Computed values

At the GGA-PBE level, trigonal Tl2AuInCl6 in P-3m1 (remark: doubtful) shows a directional harmonic mean hole mass ⟨1/m_h*⟩⁻¹ of 3.298 m_e. According to PBE+D3, monoclinic Bi2IBr in Cm (+3% shear, axes [100] and [010]) has a directional harmonic mean hole mass ⟨1/m_h*⟩⁻¹ of 0.538 m_e, an energy difference ΔE with respect to the unstrained lattice of 1.991 meV per atom and a shear stress σ_s of 0.567 GPa.